Calculated properties

DFT-r2SCAN run on Rh at the bcc-Mo Σ17 (530)[001] symmetric tilt grain boundary, one solute atom per 0.87 nm² (remark: this method missed its lab check) finished: min E_seg vs. substitutional solute in bulk Mo (E_seg < 0: segregation favored) = -1.37 eV